intermetallic Ca<sub>5</sub>Ag<sub>2</sub>Cd [I4/mcm]
functional: DFT-r2SCAN
shear modulus G: 14.2 GPa
Young's modulus E: 36.8 GPa
Poisson ratio: 0.30
calculated density: 3.61 g cm⁻³
K: 30.3 GPa
universal elastic anisotropy (A<sub>U</sub>): 0.40

intermetallic PtCuAl<sub>3</sub> [P2<sub>1</sub>/m]
functional: DFT-r2SCAN
reflectance at a wavelength of 450 nm: 54 %
reflectance at a wavelength of 550 nm: 52 %
reflectance at a wavelength of 633 nm: 56 %
reflectance at a wavelength of 650 nm: 59 %

thallium yttrium beryllium fluoride TlYBeF<sub>6</sub> [P2<sub>1</sub>/m]
functional: r2SCAN shifted to the HSE06 gap
long-wavelength limit of the optical refractive index n<sub>∞</sub>: 1.62
clamped-ion dielectric permittivity ε(∞): 2.63
589 nm refractive index: 1.64
long-wavelength birefringence: 0.016
Δn at 589 nm: 0.017
V<sub>d</sub>: 50

intermetallic CoNi<sub>14</sub>Al [Amm2]
functional: DFT-r2SCAN
cell volume per atom: 11 Å³ per atom

zirconium niobium germanide ZrNb<sub>2</sub>Ge<sub>2</sub> [P4/mbm]
functional: DFT-r2SCAN
bulk modulus B: 168 GPa

EuCu4P3 [P4/mmm]
functional: r2SCAN+U
mean combined spin moment of each Eu atom and the polarization it induces: 6.88 Bohr magnetons

Au<sub>2</sub>GeBi [Pmmn]
functional: DFT-r2SCAN
per-atom electron population of the occupied Bi(6s) states: 1.9
centre of gravity of the occupied Bi 6s states with respect to the Fermi energy: -11.05 eV
per-atom electron population of the occupied Bi(6p) states: 3.2
centre of gravity of the occupied Bi 6p states with respect to the Fermi energy: -3.23 eV

manganese zinc carbide Mn<sub>2</sub>ZnC [R3m]
functional: DFT-r2SCAN
plasma frequency ω<sub>p</sub>: 3.35 eV
RMS Fermi velocity: 3.99 ×10⁵ m/s
ρ<sub>0</sub> × λ: 18.5 ×10⁻¹⁶ Ω m²
lowest plasma frequency ω<sub>p</sub>: 2.47 eV
maximum Drude plasma frequency: 3.71 eV
resistivity–mean free path product along the best axis: 15.4 ×10⁻¹⁶ Ω m²